compound  case  theory  remark  segregation energy of the defect from the TiSi2 lattice interior (negative = trapped at the boundary) [eV]
diffusion of the pair of substitutional B and a vacancy on Si sites along the (101) twin boundary in C54 TiSi2  with a the shortest axis and c the longest  r²SCAN  not checked against measurements  -1.42